Simulation summary

With PBEsol, we obtain for BaSnZnSb<sub>2</sub> (space group Cmc2<sub>1</sub>) a lowest optical-branch frequency at the BZ center (negative for an imaginary mode) of 38.96 cm^-1.
With PBEsol, we obtain for Ag4Cl3Br (space group I-42m) a lowest optical-branch frequency at the BZ center (negative for an imaginary mode) of 15.77 cm^-1.
Calculations on Mg<sub>3</sub>Zn<sub>2</sub>Se<sub>2</sub>Te<sub>3</sub> (space group Imm2) with PBEsol yield a lowest optical-branch frequency at the BZ center (negative for an imaginary mode) of 32.98 cm^-1, an ε<sub>∞</sub> (isotropic average) of 6.417 and a polarization-averaged long-wavelength refractive index of 2.533.
Calculations on Zr<sub>2</sub>SnS<sub>2</sub>Se<sub>4</sub> (space group P3m1) (+2.4% axial strain in the [11-20] direction) with r2SCAN+D3(BJ) yield a lowest optical-branch frequency at the BZ center (negative for an imaginary mode) of 20.84 cm^-1.
With PBEsol, we obtain for In<sub>2</sub>AlGaTe<sub>4</sub> (space group P1) a lowest optical-branch frequency at the BZ center (negative for an imaginary mode) of 19.59 cm^-1.
With MACE-MPA-0 (machine-learned potential), we obtain for VRuIrGa (space group F-43m) (at 3 GPa) a lowest optical-branch frequency at the BZ center (negative for an imaginary mode) of 170.8 cm^-1.
With PBEsol, we obtain for MgZnCdS<sub>3</sub> (space group P1) a lowest optical-branch frequency at the BZ center (negative for an imaginary mode) of 52.71 cm^-1, an ε<sub>∞</sub> (isotropic average) of 5.406 and a polarization-averaged long-wavelength refractive index of 2.325.
Calculations on WRu3Cu2 (space group P4/mmm) with PBEsol yield a lowest optical-branch frequency at the BZ center (negative for an imaginary mode) of 93.30 cm^-1.
With rVV10, we obtain for NS2O (space group P-1) (at 2 GPa) a lowest optical-branch frequency at the BZ center (negative for an imaginary mode) of 42.50 cm^-1.
Calculations on NbRuIrCo (space group Pmmm) with optB88-vdW yield a lowest optical-branch frequency at the BZ center (negative for an imaginary mode) of 129.8 cm^-1.
Calculations on VMnAl (space group I4mm) with r²SCAN yield a lowest optical-branch frequency at the BZ center (negative for an imaginary mode) of 232.2 cm^-1.
With r2SCAN+D3(BJ), we obtain for La<sub>4</sub>TeSe<sub>3</sub>At<sub>4</sub> (space group Cm) a lowest optical-branch frequency at the BZ center (negative for an imaginary mode) of 34.75 cm^-1.